[HSE06 hybrid DFT] Zn4Al, (10-11) slab, film thickness ~10 Å, {733}-oriented with respect to the parent cubic axes: WF = 4.1 eV
[r2SCAN meta-GGA] BaCaZn (P4/mmm), (110) facet, 8.2-Å-thick slab: WF = 2.6 eV
[HSE06 hybrid DFT] ZrMnP (Pnma), (010) surface, 5.4 Å film (remark: doubtful): WF = 3.8 eV
[DFT-LDA] ordered K0.5Na0.5CdSb (P-3m1), (11-20) facet, 7.2-Å-thick slab: WF = 4.1 eV
[PBEsol+SOC] Ag2Cu3Al, (001) slab, thickness t ≈ 13 Å (ordered-cell indices), Co substitution at the outermost Ag sites: WF = 4.8 eV
[rev-vdW-DF2] AuAg (Pmma), (110) facet, 12.2-Å-thick slab: WF = 4.9 eV
[SOGGA] Nb2V2C3 (C2/m), (001) facet, 5.0-Å-thick slab: WF = 4.0 eV
[v2-sregTM] RhPt3 (Pm-3m), (111) surface, 6.7 Å film: WF = 5.6 eV
[r2SCAN meta-GGA] Nb5Cr4Fe (P4/mmm), (101) facet, 9.0-Å-thick slab: WF = 3.9 eV
[r²SCAN+SOC] BaYZn2Ge2 (P-3m1), (11-20) facet, 6.4-Å-thick slab: WF = 3.6 eV
[HSE06 hybrid DFT] CuO2Br (R-3m), (11-20) facet, 4.7-Å-thick slab (remark: doubtful): WF = 5.9 eV
[HSE06 hybrid DFT] La6SbBi5 (C2/m), (010) facet, 20.8-Å-thick slab: WF = 3.6 eV
[HSE06 hybrid DFT] Zr2CoGa (P21/m), (110) facet, 9.1-Å-thick slab: WF = 4.6 eV
[optB88-vdW] Ca2PtPd (Fm-3m), (110) facet, 4.9-Å-thick slab: WF = 3.1 eV
[HSE06 hybrid DFT] Mg4RhPd2Au (R-3m), (11-20) facet, 8.9-Å-thick slab: WF = 4.1 eV
[rev-vdW-DF2] Hf2Mo3Si4 (P21/c), (010) surface, 10.0 Å film: WF = 4.1 eV